With r2SCAN+rVV10 shifted to the HSE06 gap, we obtain for AgSbSe (space group Pnma, #62) a theoretical onset above band gap of 0.16 eV, an onset of direct absorption at 10 per μm of 1.19 eV, a direct absorption at 589 nm of 21 per μm and an efficiency of an ideal solar cell 0.5 μm thick by direct absorption of 17.8 %.